* amorphous Al2O3 with 7.2 OH per 100 Å² of surface, reaction O-H* + acetone → O-(acetone·H)*, in-plane cell area 1.11 nm²: HSE06-D3(BJ)//r2SCAN+rVV10 (remark: r2SCAN+rVV10 missed its lab check on barriers; includes a surface proton's move; one patch of a glass that a learned potential made; the slab has a lower form) activation barrier from the adsorbed state 1.24 eV
* Si(100)-(2×1) surface with every surface dimer terminated by one H per atom, etch step (*Si)SiF3 + H2O(g) → *SiH + SiF3(OH)(g) (H2O breaking the last Si-Si back bond; once the site has reacted with 2 HF), 1.18 nm² slab cell: HSE06-D3(BJ)//r2SCAN+rVV10 (remark: r2SCAN+rVV10 missed its lab check on barriers) activation energy from the adsorbed state 1.53 eV, TS energy relative to separated reactants 1.31 eV, reverse barrier height referenced to the adsorbed products 2.67 eV, effective activation energy Ea,eff (largest uphill climb from any state to a later one, desorption included) 1.53 eV
* otherwise clean Ge(001)-2×1 at ε∥ = +1.5%, reaction SiH2* → SiH* + H* (decomposition of an adsorbed fragment; the group's H moves to a surface Ge atom that is bonded to its site) bridging neighbouring atoms of two dimers in one row (Ge and Ge), in-plane supercell area 2.64 nm²: HSE06-D3(BJ)//r2SCAN+rVV10 (remark: r2SCAN+rVV10 missed its lab check on barriers; a state with two lone dangling bonds may have a lower, spin-polarized form) E_act 1.06 eV, backward reaction barrier 0.76 eV
* Si(001)-(2×1)-H surface, one C atom located just below the surface reaction site, reaction Ge2H6(g) + H* → GeH3* + GeH4(g) (exchange with a surface group; the molecule's Ge atom gives one of its own H atoms to the leaving group, and takes the surface's) at a surface Si atom, in-plane supercell area 2.36 nm²: r2SCAN+rVV10 (remark: not checked against measurements) activation energy from the adsorbed state 1.58 eV, transition state energy with respect to the isolated reactants 1.24 eV, Eb,rev referenced to the adsorbed products 1.50 eV, maximum uphill energy along the full pathway through desorption, from any state to any later one 1.58 eV
* otherwise Cl-terminated Si(001)-(2×1) with rebonded SB steps, reaction Br* + H* → HBr(g) (recombinative desorption) at two neighbouring rebonded atoms at a step's foot (Si-Br and Ge-H), in-plane supercell area 4.73 nm²: RPBE//r2SCAN+rVV10 (remark: r2SCAN+rVV10 missed its lab check on barriers; the saddle may be that of another motion) E_act 2.06 eV, Eb,rev referenced to the adsorbed products 0.06 eV, maximum uphill energy along the full pathway through desorption, from any state to any later one 2.34 eV
* OH-covered SiO2 (101) surface (α-cristobalite model) with 4.9 (Si-O)3Si-OH groups per nm², etch step (*O)3SiF + HF(g) + H2O(g) → (*O)2SiF2 + *OH + H2O(g) (HF breaking the Si-O back bond, with H2O as the proton's relay), 1.63 nm² slab cell: rev-vdW-DF2//r2SCAN+rVV10 (remark: r2SCAN+rVV10 missed its lab check on barriers; a lower path may exist) activation energy from the adsorbed state 1.36 eV, TS energy relative to separated reactants 0.11 eV, reverse barrier height referenced to the adsorbed products 0.38 eV
* amorphous Si3N4 film surface with NH2 and NH site densities of 4.3 and 4.3 nm⁻², respectively, reaction Mo(cht)(CO)3 → Mo(cht)(CO)2* + CO (Mo(cht)(CO)3 = tricarbonyl(cycloheptatriene)molybdenum), in-plane cell area 1.16 nm²: optB88-vdW//r2SCAN+rVV10 (remark: r2SCAN+rVV10 missed its lab check on barriers; its edge-sharing tetrahedra may be unusually reactive; one patch of a glass that a learned potential made; the slab has a lower form) activation barrier from the adsorbed state 1.47 eV, TS energy relative to separated reactants 0.47 eV
* adsorbate-free Rh(111), reaction N2H4 → NH2* + NH2* (dissociative adsorption), in-plane supercell area 0.99 nm²: RPBE//r2SCAN+rVV10 (remark: r2SCAN+rVV10 missed its lab check on barriers; its electronic state is in doubt; r2SCAN+rVV10's magnetism here may be an artefact) activation energy from the adsorbed state 0.34 eV, transition state energy with respect to the isolated reactants -0.24 eV, backward reaction barrier 1.54 eV
* bare WC(0001), ending in W, etch step HF(g) → F (on 1 W) + H (on 3 W) (HF breaking its H-F bond), 0.88 nm² slab cell: rev-vdW-DF2//r2SCAN+rVV10 (remark: not checked against measurements) activation energy from the adsorbed state 0.06 eV, TS energy relative to separated reactants -0.30 eV, backward reaction barrier 1.59 eV
* AlN(0001) with 3/4 ML NH2 and 1/4 ML NH3 on the top-layer Al atoms, reaction N-H* + MoO2(acac)2 → N-MoO(OH)(acac)2* (MoO2(acac)2 = bis(acetylacetonato)dioxomolybdenum), in-plane cell area 1.00 nm²: HSE06-D3(BJ)//r2SCAN+rVV10 (remark: r2SCAN+rVV10 missed its lab check on barriers; a higher saddle may lie on the way; crowded by its periodic images; other bonds change too; the polar slab has an unscreened field) activation barrier from the adsorbed state 1.24 eV, TS energy relative to separated reactants 0.15 eV
* amorphous HfO2 at zero adsorbate coverage, ligand transfer O* + COCl2 → O-COCl* + Cl*, which hands Cl to a top Hf atom (originally bonded to 5 O), 1.19 nm² slab cell: HSE06-D3(BJ)//r2SCAN+rVV10 (remark: not checked against measurements; one patch of a glass that a learned potential made) activation energy from the adsorbed state 0.47 eV, TS energy relative to separated reactants -0.63 eV, backward reaction barrier 2.77 eV
* Nb(110) with a terrace Cl density of 4.9 per nm², etch step *NbCl3 + *Cl → NbCl4(g) (the Nb is an adatom, and takes Cl from the terrace), 1.23 nm² slab cell: RPBE//r2SCAN+rVV10 (remark: not checked against measurements) E_act 0.78 eV, reverse barrier height referenced to the adsorbed products 0.35 eV
* clean molybdenum (110) surface, reaction Ta(NMe2)5 → TaC8H24N4* + C2H6N* (Ta(NMe2)5 = pentakis(dimethylamido)tantalum), in-plane cell area 1.12 nm²: r2SCAN+rVV10 (remark: this method missed its lab check on barriers; the adsorbed molecule has a nearly broken bond; the saddle may be that of another motion) activation barrier from the adsorbed state 1.32 eV
* hydroxylated hexagonal La2O3(0001), with 10.0 OH per nm², reaction O-H* + AlMe2(OiPr) → O-AlMe(OiPr)* + CH4 (first ligand exchange), 1.20 nm² cell: RPBE//r2SCAN+rVV10 (remark: r2SCAN+rVV10 missed its lab check on barriers; a higher saddle may lie on the way) activation energy from the adsorbed state 0.79 eV, transition state energy with respect to the isolated reactants -0.26 eV, Eb,rev referenced to the adsorbed products 1.96 eV
* TiN(100) (clean surface), reaction Mo(PhEt)2 → Mo(PhEt)* + PhEt* (Mo(PhEt)2 = bis(ethylbenzene)molybdenum), in-plane cell area 1.16 nm²: rev-vdW-DF2//r2SCAN+rVV10 (remark: r2SCAN+rVV10 missed its lab check on barriers; from a constrained structure, not a true saddle) activation barrier from the adsorbed state 1.22 eV
* GaN(0001), with OH on three in four of the top Ga atoms and H2O on the rest, reaction O-H* + MoO2Cl2 → O-MoO2Cl* + HCl (first ligand exchange), in-plane supercell area 1.05 nm²: r2SCAN+rVV10 (remark: this method missed its lab check on barriers; a higher saddle may lie on the way; a lower path may exist; other bonds change too; the polar slab has an unscreened field) activation energy from the adsorbed state 1.77 eV, transition state energy with respect to the isolated reactants 0.41 eV, Eb,rev referenced to the adsorbed products 1.03 eV, maximum uphill energy along the full pathway through desorption, from any state to any later one 1.77 eV